First-principles data

Co3NbSi2 in P4/mmm (lattice fixed to that of NbCo3Ge2) was studied in MS2, where its net spin moment equals 0.3 μB/atom.
Within r2SCAN, Ga3InBP5 in R3m ((11-20)-plane biaxial strain: -1.5%) is found to have a theoretical band-gap energy of 0.3 eV.